Computed values

compound	space group	system	method	remark	result
InGaZnO4 (IGZO)	#10	W(In)-Zn(Ga) pair, Ga and Zn ordered in rows, charge 0, spin 1, on the In site with 6 O at a mean 2.19 Å, about Cs symmetry, nucleus: W with 6 O at 2.02 to 2.14 Å, part of the defect and with the most spin	DD-PBE0 on HSE06 geometries	transition-metal guests' couplings missed their lab check; sensitive to the k-mesh; rough, as it's sensitive to the k-mesh; the orbital term is left out, and may be large; the isotropic part lacks core polarization	dipolar hyperfine constant T(¹⁸³W) (A∥ = A_iso + 2T) 16.5 MHz
elementary step N2H4* → NH2NH* + H* on CO-covered Mo(110) with 12.5 preadsorbed CO per nm²	-	1.12 nm² cell	r2SCAN+rVV10//rev-vdW-DF2	the same calculation in rev-vdW-DF2 missed its lab check on clean surfaces' barriers; any barrier to entering the layer is left out	apparent activation energy relative to the gas-phase reactant -0.79 eV
the gas-phase ligand exchange SiH3OCH3 + BH3 → SiH4 + BH2OCH3	-	-	ωB97X-D3(BJ)	-	entropy change from separated reactants to the transition state on the singlet potential energy surface at 298 K and 1 bar -155.1 J/(mol K); ΔZPVE from the separated reactants to the singlet TS 15.8 kJ/mol
monoclinic zirconium oxide	-	Cl(O)-Si(Zr) pair, charge 0, spin 1/2, on the O site with 3 Zr at a mean 2.09 Å, about C1 symmetry, nucleus: Zr with 7 O at 2.07 to 2.27 Å, 3.18 Å from the atom with the most spin	HSE	hardly checked against measurements for such a metal; this charge is never the stable one; much of the isotropic part may be the PAW potential's error; the isotropic part is numerically unsure by about 3 MHz; the orbital term is left out, and may be large; the isotropic part lacks core polarization	⁹¹Zr isotropic hyperfine coupling constant 32.4 MHz
beta-gallia	#12	Ca(Ga)-V(O) pair, charge 0, spin 1/2, on the O site with 3 Ga at a mean 1.91 Å and the Ga site with 6 O at a mean 2.00 Å, about C1 symmetry, nucleus: O with 4 Ga at 1.86 to 2.07 Å, 1.86 Å from the atom with the most spin	HSE	this charge is never the stable one	atomic p spin population ρ_p (PAW sphere) 0.034 electrons
Ga-Zn-O in the amorphous phase (Ga:Zn at. ratio 1:1)	-	Ga atom (bonded to 4 O; 3.78 Å from the defect) at an O vacancy (charge 0; the missing O was bonded to 1 Ga and 2 Zn; nearest metals Ga at 1.4 Å, Zn at 1.5 Å, Zn at 1.8 Å, Ga at 3.3 Å and Ga at 3.4 Å)	r²SCAN	such values missed their lab check; a learned potential made the glass	quadrupole interaction constant C_Q of the ⁷¹Ga nucleus -16.4 MHz; EFG tensor asymmetry 0.21
amorphous La2Si2O7 network	-	reaction Si-O + H2 → Si-H + H-O of one molecule with one Si-O bond, at one 1.63 Å bond picked for a low transition state, with the attacked Si bonded to 4 O, and the leaving O to 1 Si and 2 La at angles of 99° and 124° to the bond	PBE0-D3(BJ) on r2SCAN+rVV10 geometries	a learned potential made the glass	calculated electronic gap of the cell at k = 0 before the gas molecule enters 6.59 eV; calculated Γ-point band gap of the supercell in the pre-reaction complex 6.50 eV; calculated HOMO–LUMO gap of the product cell at Γ 6.73 eV
AlF3 (aluminum trifluoride)	-	Al recoil, α-AlF3 structure, bonded to 6 F, 176-atom cell at 0 K, kicked along [1 -0.14 -0.86 -0.18], 22° from pointing at a bonded neighbour, on a line that passes 0.5 Å from the F atom 4.1 Å ahead, one trajectory after a recoil of 56.3 eV	r2SCAN molecular dynamics	-	final number of aluminum vacancies (V_Al) 0.00; final number of fluorine vacancies (V_F) 1; final count of defect atoms (interstitials + shifted atoms + antisites) 2; number of atoms that replaced another atom of the same element 0.00; final displacement of the primary knock-on atom 0.3 Å
amorphous In-Ga-Zn oxide (In:Ga:Zn = 1:4:1)	-	O atom (of a hydroxyl; neighbours Ga at 1.87 Å (which has 4 O), In at 2.24 Å (6 O), Zn at 2.49 Å (4 O); H at 0.973 Å; 0.97 Å from the defect) at interstitial H (charge +1; as a hydroxyl; nearest metals Ga at 2.3 Å, Ga at 2.6 Å, In at 2.7 Å, Zn at 3.0 Å and Ga at 3.2 Å), 1 eV broadening, energy scale calibrated to ZnO's measured peak	r2SCAN with half a core hole	such values missed their lab check; a learned potential made the glass	O K-edge absorption threshold (taken at a cross-section of 0.25 Mb) 534.34 eV; O K-edge XAS centroid (528–548 eV) 540.21 eV; 1st peak energy in O K-XANES (of 2 peaks) 536.5 eV; photon energy of O K-edge absorption peak 2 of 2 539.8 eV
thermal ALD of RuAl on Al/Ru-terminated RuAl(110) from [RuCl2(CO)3]2, then AlH(CH3)2	-	doses: 10 Pa for 2 s then 100 Pa for 10 s, with 5 s purges	a mean-field microkinetic model on r2SCAN+rVV10//rev-vdW-DF2 (worse than guessing on published processes)	this model missed its lab check; growth from the precursor alone may be false; the model has no sink for the precursor's carbon, so any that stays limits growth; saturation is unsure, as dense layers rebuild the surface; the slab's lower magnetic state isn't used; growth, off the film's composition, with solid C favoured; the co-reactant alone keeps depositing its own metal	net areal density of Al atoms added per cycle at 200 °C 5.0 atoms/nm²; net areal density of Ru atoms added per cycle at 200 °C 0.65 atoms/nm²
zinc blende Si0.5Ge0.5	-	Cu(Si), an ordered alloy, net spin 1 μB at charge 0 and 0 μB at charge -1	DD-r2SCAN	the spin is unsure; a lower electronic state was found; from an extrapolated curve; such barriers missed their lab check, and real ones can be far lower	ΔE_b for electron capture, q = 0 (classical, from potential energy curves along the configuration coordinate) 0.80 eV
BaTiO3 (perovskite, 8 f.u.) with 1 Bi-for-Ba and 1 Li-for-Ba substitutions	-	lowest arrangement found, stress-free, space group P4mm, pseudocubic axes a ≤ b ≤ c, single domain at 0 K and fixed strain	GGA-PBEsol	the same calculation in r2SCAN+rVV10 missed its lab check; the cell is polar, so this may be a frozen ferroelectric's response	dielectric constant along b between fields of ±1 MV/cm 110; b-axis polarization induced by an electric field of 1 MV/cm 9.69 μC/cm2; b-axis energy storage density (ESD) at 1 MV/cm 4.14 J/cm³
OH(a) → H(a) + O(a) dissociation step on the Ir(100) facet	-	-	optB88-vdW//rev-vdW-DF2	the same calculation in rev-vdW-DF2 missed its lab check	forward barrier E_a,fwd, referenced to the adsorbed reactant 0.90 eV
In-Zn-O in the amorphous phase (In:Zn at. ratio 5:1)	-	H atom (neighbours Zn at 1.62 Å (which has 3 O), In at 1.90 Å (5 O); nearest O at 2.72 and 2.77 Å) at an O vacancy holding one H (charge +1; as H on metal; the missing O was bonded to 2 In and 1 Zn; nearest metals Zn at 1.9 Å, In at 2.2 Å, In at 2.6 Å, Zn at 2.7 Å and In at 3.3 Å)	LAK on r2SCAN geometries	such values missed their lab check, which had only other elements; a learned potential made the glass; includes a lasting rearrangement of the glass	NQCC C_Q for ²H 0.070 MHz; EFG tensor asymmetry 0.35
reaction C6H6* → cyclo[CCHCHCHCHCH]* + H* on Si-terminated Mo5Si3(110)	-	-	rev-vdW-DF2	not checked against measurements	ΔE of reaction with adsorbates at infinite separation -0.29 eV
bare (10-10) surface of AlN	-	ordered monolayer of the amine C18H39N (R-NH2 → RNH2*, R = octadecyl), 3.24 molecules per nm², 1 per cell	rev-vdW-DF2	this kind of calculation missed its lab check; such changes were mostly too negative; protons moved, so the layer isn't quite the equation's product	work function shift ΔΦ on coating (vacuum-level step, excluding band bending) -0.41 eV